Calculated properties

Task: estimate the DFT (PBEsol) result for the band of the Si-N stretch of NH2 bonded to Hf and Si (one mode per cell) at the reacting site after the step N-H* + Hf(NEtMe)4 → N-Hf(NEtMe)3* + HNEtMe on NH<sub>2</sub>-terminated α-cristobalite SiO<sub>2</sub>(101) (4.9 NH<sub>2</sub>/nm²) (slab model with a cell area of 1.6 nm²) (remark: not checked against measurements; one of several forms of this termination; the product may have lower forms; less sure, as it couples to atoms that were held; rough, from few k-points).
Answer: infrared band strength per cell, summed over the two in-plane axes 180 km/mol